Simulation summary

Compound	Space group	Case	Theory	Remark	Result	measured
LaNbO6Ti	#143	-	HSE06	-	calculated least direct gap 5.25 eV	-
Cl4CuGa	#112	-	r²SCAN+rVV10	-	magnetic moment 0.00 μB per atom	-
As7Ga8Sb	#216	-	HSE06 with spin-orbit coupling	-	band gap by HSE06 with spin-orbit coupling 0.76 eV; inversion energy by HSE06 (negative if inverted) 0.76 eV	-
Ag2InTi	#225	-	r2SCAN	-	volume 18.1 Å³ per atom	-
CaO13Sc4Si3	#173	-	r2SCAN	-	shear modulus 67 GPa; Young's modulus 172 GPa	-
K4LiNb5O15	#6	-	r²SCANh	-	calculated band gap with spin-orbit coupling 3.24 eV; density 4.49 g/cm³; energy above competing phases 19 meV/atom	-
beta-molybdenum diboride	#166	-	r²SCAN+rVV10	-	formation energy -0.46 eV per atom	MoB2 (phase not stated): formation enthalpy -23 kcal/mol (298 K)
HfZrO	Pmn21	-	r2SCAN	-	formation energy -1.92 eV per atom	-
chalcopyrite BeSiAs2	I-42d	temperature: 900	r²SCAN+rVV10	-	lattice thermal conductivity along c at 900 K by the Boltzmann equation in r2SCAN 30.27 W/(m K)	-
Ca2ZnAsN	Fmmm	temperature: 300, grain: 50	HSE06	without scattering by electrons, k-mesh untested; metallic, and in good metals electrons carry most of the heat; the lattice part leaves out scattering by electrons, so may be too high	lattice thermal conductivity in its best direction at 300 K by the Boltzmann equation in HSE06 2.57 W/(m K); mean lattice thermal conductivity with one isotope of each element at 300 K by the Boltzmann equation in HSE06 2.48 W/(m K); lattice thermal conductivity along a at 300 K by the Boltzmann equation in HSE06 2.44 W/(m K); lattice thermal conductivity along b at 300 K by the Boltzmann equation in HSE06 2.34 W/(m K); lattice thermal conductivity along c at 300 K by the Boltzmann equation in HSE06 2.57 W/(m K)	-
InTh3	#221	-	r2SCAN	-	ratio of the second-greatest to the greatest of the three principal plasma energies 1; share of sunlight that a flat surface absorbs 28 %; transmittance of daylight through a film 10 nm thick 13 %; plasmonic quality −ε1/ε2 at 633 nm 0.42; reflectance at 633 nm 71 %; contrast of the reflectance between polarisations at 633 nm 0 points	-
AgZnGaS3	I-42d	-	r2SCAN	-	volume 20.8 Å³ per atom	-
Si2Ti3	#127	-	r²SCAN, for the best-conducting or the mean polarisation	above a zero of ε1 at 0.94 eV that is too damped to count	energy of the lowest plasmon for the best-conducting or the mean polarisation 18.52 eV	-
ErNiGa4	Cmcm	-	PBEsol	-	density 8.59 g/cm³; energy above competing phases -4 meV/atom; states at Fermi level 0.31 per eV per atom	-
ilmenite cadmium metastannate	#148	carriers: holes	a model fitted to full electron-phonon transport (PBEsol, on bands fitted to HSE06's)	-	best power factor with holes, as a mean over directions, by a model fitted to full matrix elements 11 μW/(cm K²)	-
Ca3O4Zn	#8	-	r2SCAN	-	density 3.40 g/cm³; energy above competing phases 151 meV/atom; cohesive energy 5.06 eV/atom	-
Ba8In8O19	#8	-	PBE0, of the electrons alone, at long wavelengths	-	birefringence 0.046; refractive index 2.014	-
CdMg2O4Zn	#121	-	B3LYP	-	calculated band gap 3.32 eV	-
InPdSc	#189	-	r2SCAN	-	bulk modulus 106 GPa	-
Co5GeMn6	#65	-	phonons alone in PBEsol, with the spins held in order, at 300 K	-	phonon-limited resistivity at 300 K 22.71 μΩ cm; phonon-limited mean free path of electrons at 300 K 11.7 nm	-
Pd4Cu	I4/mmm	-	r2SCAN	-	density 11.38 g/cm³; energy above competing phases 4 meV/atom; cohesive energy 4.10 eV/atom; states at Fermi level 1.29 per eV per atom	-
CuInTi	#63	-	r²SCAN, for the best-conducting or the mean polarisation	above a zero of ε1 at 1.09 eV that is too damped to count	energy of the lowest plasmon for the best-conducting or the mean polarisation 13.51 eV	-
Bi2OS2	#129	-	r²SCAN's bands fitted to HSE06's (with spin-orbit coupling)	-	band gap of the bands used, in HSE06 with spin-orbit coupling 0.64 eV	-
Sr2VCl6	P21/c	-	r²SCAN+U	-	formation energy -2.43 eV per atom	-
CsBaBr3	R3c	-	r²SCAN+rVV10	-	density 3.73 g/cm³; energy above competing phases 85 meV/atom; cohesive energy 3.77 eV/atom	CsBaBr3 (phase not stated): density 3.8 g/cm³ (single crystal, Eu-doped)
BMgNaO3	#59	no spin	r2SCAN	-	calculated band gap 4.05 eV	-
IrNiO6Sb	#102	-	r²SCAN+U	-	volume 10.8 Å³ per atom	-
Ga5Rh	#140	-	r2SCAN	-	magnetic moment 0.00 μB per atom	-
HfMgN2	#166	-	r2SCAN	without LO-TO splitting	highest zone-center phonon 663 cm⁻¹	-
Sc4SeS5	C2/m	-	Boltzmann equation in r²SCAN	-	share of the lattice thermal conductivity that is tunnelling between modes at 300 K by the Boltzmann equation in r2SCAN 3.89 %; ratio of the lattice thermal conductivity in r2SCAN at 300 K in the best direction to that in the worst 3.07; lattice thermal conductivity in r2SCAN at 300 K in the worst direction 2.70 W/(m K); mean width of the phonons, as a share of their frequency, in r2SCAN at 300 K 1.4 %; mean lattice thermal conductivity at 300 K by the Boltzmann equation in r2SCAN 5.23 W/(m K)	-
Mg3Na5O10Sb2	#1	-	r²SCAN+U	-	calculated least direct gap 1.56 eV; calculated band gap with spin-orbit coupling 1.19 eV	-
A15 triniobium aluminide	-	-	LDA	-	volume 16.6 Å³ per atom	-